optPBE-vdW run on SrSbAsO₆ in P312 finished: bulk modulus B0 = 102 GPa
r2SCAN meta-GGA run on Cd₂AgAlTe₄ in I4̄2m finished: bulk modulus B0 = 44 GPa
DFT (PBEsol) run on RbK3Na2Sb2 in P3m1 finished: bulk modulus B0 = 15 GPa
DFT (PBEsol) run on In4Ga2P3Bi3 in Pmm2 finished: bulk modulus B0 = 51 GPa
MACE-MPA-0+D3(BJ) (machine-learned potential) run on Ga₄AlP₃As₂ in R3m finished: bulk modulus B0 = 85 GPa
DFT (PBEsol) run on NbW₂Pt₃ in P4/mmm finished: bulk modulus B0 = 299 GPa
PBEsol+SOC run on MgCd₂STe₂ in P3m1 finished: bulk modulus B0 = 43 GPa
MACE-MPA-0 (machine-learned potential) run on Ca2MgY3Te3Se3 in Cm finished: bulk modulus B0 = 50 GPa
HSE06 hybrid DFT run on ScZrGa₄ in F4̄3m finished: bulk modulus B0 = 107 GPa
DFT-LDA run on BaSrCl₄ in P4/mmm, 1/1 superlattice finished: bulk modulus B0 = 43 GPa
PET-OMat-S (machine-learned potential) run on CdHgSTe in Pm finished: bulk modulus B0 = 41 GPa
DFT (PBEsol) run on Hf₂TaAlC₄ in Pmmm finished: bulk modulus B0 = 248 GPa
DFT (PBEsol) run on LiAgBiAsO6 in R3 finished: bulk modulus B0 = 57 GPa
DFT (PBEsol) run on NaTl2AlF6 in Fm-3m finished: bulk modulus B0 = 52 GPa
DFT (PBEsol) run on CuAg₃Si₂Se₆ in P1 finished: bulk modulus B0 = 60 GPa
SevenNet-0 (machine-learned potential) run on Mg₃GeS₄ in I4̄2m (remark: doubtful: the cell is unstable against strain in DFT) finished: bulk modulus B0 = 44 GPa
HSE06 hybrid DFT run on Ti₆Al₃CN₂ in C2/m finished: bulk modulus B0 = 161 GPa
HSE06 hybrid DFT run on ScZr₂Al in P4/mmm finished: bulk modulus B0 = 90 GPa
HISS run on Cu₂CdSiSe₂Te₂ in C2 finished: bulk modulus B0 = 58 GPa
DFT (PBEsol) run on KSr₂NSe in P4/mmm finished: bulk modulus B0 = 40 GPa
PBEsol+D3(BJ) run on NaBeAs in P4/nmm finished: bulk modulus B0 = 56 GPa
DFT (PBEsol) run on CaMoAsO₆ in P312 (remark: doubtful) finished: bulk modulus B0 = 107 GPa
DFT (PBEsol) run on In₃BP₃Sb in Amm2 finished: bulk modulus B0 = 70 GPa
HSE06 hybrid DFT run on Zr₄IrCu in Cmmm finished: bulk modulus B0 = 139 GPa
r2SCAN meta-GGA run on ScAgSe₂ in P3̄m1 finished: bulk modulus B0 = 69 GPa
r2SCAN meta-GGA run on Fe₆Sn₃SiGe₂ in Immm finished: bulk modulus B0 = 182 GPa
MACE-MPA-0 (machine-learned potential) run on ZrTa₂W₃ in P2/m finished: bulk modulus B0 = 246 GPa
DFT (PBEsol) run on PoGa₂Se₄ in I4/m finished: bulk modulus B0 = 22 GPa
HISS+SOC run on SrAg₂S₂ in P3̄m1 finished: bulk modulus B0 = 60 GPa
DFT (PBEsol) run on Au₂AgCuIn₂ in C2 finished: bulk modulus B0 = 108 GPa
PET-MAD-S 1.6 (machine-learned potential) run on TiNbSiGe in Pmm2 (remark: doubtful: it relaxed to a cell whose proportions differ from the given one's by over 8%) finished: bulk modulus B0 = 140 GPa
r2SCAN meta-GGA run on YNiCu in P6̄m2 finished: bulk modulus B0 = 98 GPa